AsNb3P2 in Cm, #8, +4.5% isotropic strain within the (001) plane; LAK; DOS within ~0.4 eV of EF: 0.240 states/eV per atom
N3Nb2Ta in Amm2, #38, +2% axial strain in the [100] direction; GGA-PBE; DOS within ~0.4 eV of EF: 0.189 states/eV per atom; strain energy: 6.942 meV atom⁻¹; axial stress under uniaxial loading (tensile positive): 10.61 GPa
NbPCl in P-6m2, at 1.5 GPa; GGA-PBE; DOS within ~0.4 eV of EF: 0.626 states/eV per atom
Al2B4N5Sb in P3m1, #156; LDA; DOS within ~0.4 eV of EF: 0.212 states/eV per atom
B2InSb3 in P3m1, #156; r²SCAN; DOS within ~0.4 eV of EF: 0.334 states/eV per atom
Cs2LaO8Ta2 in P4/mmm, #123; GGA-PBEsol (remark: doubtful); DOS within ~0.4 eV of EF: 0.378 states/eV per atom
O4TiV in P-421m, #113, ε = +3% along [110], all other strain components zero; GGA-PBEsol; DOS within ~0.4 eV of EF: 0.382 states/eV per atom; spin polarization around the Fermi energy: 81.68 %; maximum atom-resolved spin moment: 0.845 Bohr magnetons; strain energy: 10.16 meV atom⁻¹; axial stress under uniaxial loading (tensile positive): 10.30 GPa
In2Pt8Te in P4/mmm, #123, under biaxial strain of -4.5% in the (001) plane, other dimensions fixed; GGA-PBEsol; DOS within ~0.4 eV of EF: 0.356 states/eV per atom; strain energy: 110.6 meV atom⁻¹; average of the two in-plane principal stresses (tension taken as positive): -26.63 GPa